Calculations on Ru in place of one Ni atom 4.2 Å below the Al/Ni-terminated NiAl(110) surface with r²SCAN+rVV10 on rescaled rev-vdW-DF2 geometries (remark: the same calculation in rev-vdW-DF2 missed its lab check on pure metals) yield a Ru-for-Ni substitutional energy E<sub>subst</sub> (reference states: pure solid Ru, pure ferromagnetic solid Ni) of -0.11 eV.
With HSE06 on r²SCAN geometries, we obtain for an In atom (neighbours O at 2.10, 2.14, 2.16, 2.16, 2.17 and 2.34 Å; nearest metal Ga at 2.95 Å; 4.62 Å from the defect) at an O vacancy (charge +1; the missing O was bonded to 3 Ga; nearest metals Ga at 1.5 Å, Ga at 2.4 Å, Ga at 2.7 Å, Ga at 2.8 Å and Ga at 3.1 Å) in amorphous In-Ga oxide (In:Ga = 1:5) (remark: a learned potential made the glass; it may ionize in a larger cell; this form is never the stable one in HSE06) a local s spin magnetization inside the PAW sphere of 0.011 electrons, a p component of the local spin magnetization in the PAW sphere of 0.004 electrons and an atomic d spin population ρ<sub>d</sub> within the PAW radius of 0.001 electrons.